Computed values

Calculations on the gas-phase dissociative ionization e⁻ + Hf(NMe2)(OMe) → Hf(OMe)⁺ + NMe2 + 2 e⁻ with PBE0-D3(BJ)//ωB97X-D3(BJ) (remark: not checked against measurements) yield a thermodynamic threshold (T = 0 K) of 9.89 eV.
Calculations on the gas-phase reaction e + AlCl2(OH2) → AlCl(OH2) + Cl⁺ + 2e with B2GP-PLYP-D3(BJ)//ωB97X-D3(BJ) (remark: not checked against measurements) yield a thermodynamic threshold (T = 0 K) of 16.38 eV.
Calculations on the gas-phase dissociative ionization e⁻ + CrO2Me2 → Cr(O)Me2⁺ + O + 2 e⁻ with PBE0-D3(BJ)//ωB97X-D3(BJ) (remark: not checked against measurements; the double hybrid and the other functionals disagree) yield a thermodynamic threshold (T = 0 K) of 13.26 eV.
With PBE0-D3(BJ)//ωB97X-D3(BJ), we obtain for the gas-phase dissociative electron attachment e⁻ + Rh(CO)3(NO) → Rh(CO)3 + NO⁻ (remark: not checked against measurements; the double hybrid and the other functionals disagree) a thermodynamic threshold (T = 0 K) of 1.25 eV.
Calculations on the gas-phase dissociative ionization e⁻ + SnMe2I → SnMe2 + I⁺ + 2 e⁻ with r2SCAN-D4//ωB97X-D3(BJ) (remark: not checked against measurements) yield a thermodynamic threshold (T = 0 K) of 12.40 eV.
Calculations on the gas-phase dissociative ionization e⁻ + BHMeCl → BMeCl⁺ + H + 2 e⁻ with CCSD(T)//ωB97X-D3(BJ) (remark: not checked against measurements) yield a thermodynamic threshold (T = 0 K) of 11.12 eV.
Calculations on the gas-phase dissociative ionization e⁻ + Ru(MeCp)(NH2) → Ru(MeCp)⁺ + NH2 + 2 e⁻ with PBE0-D3(BJ)//ωB97X-D3(BJ) (remark: not checked against measurements) yield a thermodynamic threshold (T = 0 K) of 9.46 eV.
Calculations on electron-impact dissociative attachment of MoOBr gas forming MoBr and O⁻ with PBE0-D3(BJ)//ωB97X-D3(BJ) (remark: not checked against measurements) yield a thermodynamic threshold (T = 0 K) of 4.53 eV.
Calculations on the EI fragmentation Co(SiCl3)(CO)3 + e⁻ → [CO]⁺ + Co(SiCl3)(CO)2 + 2e⁻ (gas phase) with B2GP-PLYP-D3(BJ)//ωB97X-D3(BJ) (remark: not checked against measurements; the double hybrid and the other functionals disagree; a ground state's spin is unsure) yield a thermodynamic threshold (T = 0 K) of 16.95 eV.
Calculations on electron-impact dissociative attachment of SbCl3(NH3) gas forming SbCl2(NH3) and Cl⁻ with PBE0-D3(BJ)//ωB97X-D3(BJ) (remark: not checked against measurements) yield a thermodynamic threshold (T = 0 K) of -0.07 eV.
Calculations on electron-impact dissociative attachment of BOCl2 gas forming BOCl and Cl⁻ with ωB97M-V//ωB97X-D3(BJ) (remark: not checked against measurements) yield a thermodynamic threshold (T = 0 K) of -2.48 eV.
Calculations on the gas-phase ion-pair dissociation e⁻ + MoF(OH) → Mo(OH)⁺ + F⁻ + e⁻ with ωB97M-V//ωB97X-D3(BJ) (remark: not checked against measurements) yield a thermodynamic threshold (T = 0 K) of 9.47 eV.
With CCSD(T)//ωB97X-D3(BJ), we obtain for the gas-phase ion-pair formation e⁻ + LuOCl → LuO⁺ + Cl⁻ + e⁻ (remark: not checked against measurements) a thermodynamic threshold (T = 0 K) of 7.60 eV.
Calculations on the gas-phase electron-impact dissociative ionization e + WCl4Br → WCl3Br⁺ + Cl + 2e with PBE0-D3(BJ)//ωB97X-D3(BJ) (remark: not checked against measurements) yield a thermodynamic threshold (T = 0 K) of 10.77 eV.
Calculations on the gas-phase dissociative electron attachment e⁻ + BMe2(NSi2H6) → BMe(NSi2H6) + CH3⁻ with CCSD(T)//ωB97X-D3(BJ) (remark: not checked against measurements) yield a thermodynamic threshold (T = 0 K) of 4.26 eV.
With ωB97M-V//ωB97X-D3(BJ), we obtain for the gas-phase ion-pair formation e⁻ + RhCp(CO)(NCMe) → Rh(CO)(NCMe)⁺ + Cp⁻ + e⁻ (NCMe: acetonitrile) (remark: not checked against measurements; a ground state's spin is unsure) a thermodynamic threshold (T = 0 K) of 7.65 eV.
With B2GP-PLYP-D3(BJ)//ωB97X-D3(BJ), we obtain for the gas-phase dissociative electron attachment e⁻ + AlCl(NEt2) → AlCl⁻ + NEt2 (remark: not checked against measurements) a thermodynamic threshold (T = 0 K) of 1.82 eV.
Calculations on the gas-phase dissociative electron attachment e⁻ + GaMe2(StBu) → GaMe(StBu) + CH3⁻ with PBE0-D3(BJ)//ωB97X-D3(BJ) (remark: not checked against measurements) yield a thermodynamic threshold (T = 0 K) of 3.10 eV.
With CCSD(T)//ωB97X-D3(BJ), we obtain for the gas-phase ion-pair dissociation e⁻ + CHF2CF2 → C2F4⁺ + H⁻ + e⁻ (parent molecule: 1,1,2,2-tetrafluoroethyl radical) (remark: not checked against measurements) a thermodynamic threshold (T = 0 K) of 11.44 eV.
Calculations on the gas-phase dissociative electron attachment e⁻ + SiMeBr → SiMe + Br⁻ with CCSD(T)//ωB97X-D3(BJ) (remark: not checked against measurements) yield a thermodynamic threshold (T = 0 K) of 0.54 eV.
With CCSD(T)//ωB97X-D3(BJ), we obtain for the gas-phase dissociative ionization e⁻ + MoF3Cl3 → MoF2Cl3 + F⁺ + 2 e⁻ (remark: not checked against measurements; some of this molecule's thresholds have a large triples correction) a thermodynamic threshold (T = 0 K) of 20.35 eV.
Calculations on the gas-phase dissociative electron attachment e⁻ + Co(EtCp) → Co + EtCp⁻ with B2GP-PLYP-D3(BJ)//ωB97X-D3(BJ) (remark: not checked against measurements) yield a thermodynamic threshold (T = 0 K) of 1.14 eV.
Calculations on the gas-phase electron-impact dissociative ionization e + GaH2Cl → GaH2⁺ + Cl + 2e with PBE0-D3(BJ)//ωB97X-D3(BJ) (remark: not checked against measurements) yield a thermodynamic threshold (T = 0 K) of 11.55 eV.
Calculations on dissociative electron capture by gaseous FCN to give CF⁻ and atomic nitrogen (parent molecule: cyanogen fluoride) with ωB97M-V//ωB97X-D3(BJ) (remark: not checked against measurements) yield a thermodynamic threshold (T = 0 K) of 6.78 eV.
Calculations on the gas-phase dissociative electron attachment e⁻ + Au(CO) → Au⁻ + CO with PBE0-D3(BJ)//ωB97X-D3(BJ) (remark: not checked against measurements) yield a thermodynamic threshold (T = 0 K) of -1.30 eV.
With r2SCAN-D4//ωB97X-D3(BJ), we obtain for the gas-phase dissociative ionization e⁻ + HfCl3(OSiMe3) → HfCl2(OSiMe3)⁺ (rearranged) + Cl + 2 e⁻ (remark: not checked against measurements) a thermodynamic threshold (T = 0 K) of 11.78 eV.
Calculations on dissociative electron capture by gaseous FeOBr to give FeBr⁻ and atomic oxygen with B2GP-PLYP-D3(BJ)//ωB97X-D3(BJ) (remark: not checked against measurements) yield a thermodynamic threshold (T = 0 K) of 3.11 eV.
With r2SCAN-D4//ωB97X-D3(BJ), we obtain for the gas-phase dissociative ionization e⁻ + Sb(NH2)2 → Sb(NH2) + NH2⁺ + 2 e⁻ (remark: not checked against measurements; a ground state's spin is unsure) a thermodynamic threshold (T = 0 K) of 13.57 eV.
With PBE0-D3(BJ)//ωB97X-D3(BJ), we obtain for the gas-phase electron-impact dissociative ionization e + SiOCl → SiCl⁺ + O + 2e (remark: not checked against measurements) a thermodynamic threshold (T = 0 K) of 12.93 eV.
With ωB97M-V//ωB97X-D3(BJ), we obtain for the gas-phase electron-impact dissociative ionization e + HOCl → OH⁺ + Cl + 2e (remark: not checked against measurements) a thermodynamic threshold (T = 0 K) of 15.35 eV.
With B2GP-PLYP-D3(BJ)//ωB97X-D3(BJ), we obtain for the gas-phase dissociative ionization e⁻ + TiCl3(NSi2H6) → TiCl2(NSi2H6)⁺ (rearranged) + Cl + 2 e⁻ (remark: not checked against measurements) a thermodynamic threshold (T = 0 K) of 11.33 eV.
With ωB97M-V//ωB97X-D3(BJ), we obtain for the gas-phase ion-pair formation e⁻ + HfCl(NMe2)3 → Hf(NMe2)3⁺ + Cl⁻ + e⁻ (remark: not checked against measurements) a thermodynamic threshold (T = 0 K) of 7.38 eV.